First-principles data

compound; case; functional; remark; decades of uptake selectivity, oxidised Cu over SiO2, at 250 °C
OH-terminated Cu2O(100) (5.6 bridging groups per nm², a model for native Cu oxide) relative to OH-terminated amorphous SiO2 (4.1 groups per nm²); "initial uptake of MoCl5 after the inhibitor bis(dimethylamino)dimethylsilane (100 Pa; a layer with a one-molecule gap in each cell wherever it stays), P_prec = 10 Pa"; transition-state theory on rev-vdW-DF2//r2SCAN+rVV10 (no better than guessing on published processes); "this method missed its lab check on sticking probabilities; first steps on ideal surfaces, not a film's selectivity; one patch of a glass that a learned potential made; the slab has a lower form; this approach missed its lab check on selectivity; uptake on oxidised Cu may be too high"; 6.9